Calculated properties

When Sc2Te3 [R-3c] is calculated with r²SCAN+rVV10 shifted to the HSE06 gap, the computed absorption onset relative to the band gap is 0.20 eV, the direct absorption edge (α = 10 μm⁻¹) is 1.81 eV, the linear absorption coefficient (direct transitions, 589 nm) is 32 per μm and the η_max of an ideal 0.5 μm thick solar cell (direct transitions only) is 25.8 %.
We ran r²SCAN+U+rVV10 shifted to the HSE06 gap on CrMnI4 [C2/m, no. 12] and found that its computed absorption onset relative to the band gap is 0.27 eV, its direct absorption edge (α = 10 μm⁻¹) is 3.33 eV, its linear absorption coefficient (direct transitions, 589 nm) is 5.3 per μm and its η_max of an ideal 0.5 μm thick solar cell (direct transitions only) is 18.1 %.
We ran r²SCAN+rVV10 shifted to the HSE06 gap on NdSmBr5 [P21/m] (remark: 4f levels left out) and found that its computed absorption onset relative to the band gap is 0.17 eV, its direct absorption edge (α = 10 μm⁻¹) is 1.83 eV, its linear absorption coefficient (direct transitions, 589 nm) is 12 per μm and its η_max of an ideal 0.5 μm thick solar cell (direct transitions only) is 23.5 %.
We ran r²SCAN+rVV10 shifted to the HSE06 gap on C17H16ClN3O2 [P-1, no. 2] and found that its computed absorption onset relative to the band gap is 0.03 eV, its direct absorption edge (α = 10 μm⁻¹) is 2.86 eV, its linear absorption coefficient (direct transitions, 589 nm) is 0.00 per μm and its η_max of an ideal 0.5 μm thick solar cell (direct transitions only) is 5.9 %.
We ran r²SCAN+rVV10 shifted to the HSE06 gap on Cs2AgP [Cmcm] and found that its computed absorption onset relative to the band gap is 0.25 eV, its direct absorption edge (α = 10 μm⁻¹) is 2.33 eV, its linear absorption coefficient (direct transitions, 589 nm) is 3.2 per μm and its η_max of an ideal 0.5 μm thick solar cell (direct transitions only) is 24.3 %.
When UHBrCl [R3m, no. 160] is calculated with r²SCAN+rVV10 shifted to the HSE06 gap, the computed absorption onset relative to the band gap is 0.01 eV, the direct absorption edge (α = 10 μm⁻¹) is 2.44 eV, the linear absorption coefficient (direct transitions, 589 nm) is 0.00 per μm and the η_max of an ideal 0.5 μm thick solar cell (direct transitions only) is 15.4 %.
We ran r²SCAN+rVV10 shifted to the HSE06 gap on Ba8As5I [I-4, no. 82] and found that its computed absorption onset relative to the band gap is 0.07 eV, its direct absorption edge (α = 10 μm⁻¹) is 2.17 eV, its linear absorption coefficient (direct transitions, 589 nm) is 6.8 per μm and its η_max of an ideal 0.5 μm thick solar cell (direct transitions only) is 27.3 %.
When Sb2(PO4)3 [R-3] is calculated with r²SCAN shifted to the HSE06 gap, the computed absorption onset relative to the band gap is 1.89 eV, the direct absorption edge (α = 10 μm⁻¹) is 3.13 eV, the linear absorption coefficient (direct transitions, 589 nm) is 0.00 per μm and the η_max of an ideal 0.5 μm thick solar cell (direct transitions only) is 0.7 %.